According to r²SCAN+rVV10, BiPb$_{2}$TlO$_{4}$ (Cmm2, no. 35) has a heat of formation of -1.18 eV per atom.
As measured, Li2Se (Fm-3m) has a formation enthalpy of -401.8 kJ/mol. At the r²SCAN level, lithium selenide (C2/m, no. 12) shows a heat of formation of -1.39 eV per atom.
According to r²SCAN, ScFe2Ge (P63/mmc) has a heat of formation of -0.14 eV per atom.
At the r²SCAN+rVV10 level, ZrMgSe$_{3}$ (P2$_{1}$/m, no. 11) shows a heat of formation of -1.52 eV per atom.
At the r²SCAN+rVV10 level, Sb$_{4}$As$_{2}$Te$_{3}$ (P3m1, no. 156) shows a heat of formation of -0.05 eV per atom.
According to r²SCAN, CuAl3As2Se2 (P-4m2) has a heat of formation of -0.68 eV per atom.
According to r²SCAN, KNa2Sc2TiSe6 (C2/m) has a heat of formation of -1.70 eV per atom.
According to r²SCAN, SnCo$_{3}$Si (P4/nmm, no. 129) has a heat of formation of -0.14 eV per atom.
As measured, P2S5 (P-1) has a formation enthalpy of -0.22876 eV/atom (298 K). According to rVV10, P2S5 (C2) has a heat of formation of -0.12 eV per atom.
At the r²SCAN+rVV10 level, PdCu2Bi (P3) shows a heat of formation of 0.00 eV per atom.
According to r²SCAN, MgGaIrO5 (P-1) has a heat of formation of -1.71 eV per atom.
According to r²SCAN+rVV10, Y2Co2Se5 (C2/m) has a heat of formation of -1.21 eV per atom.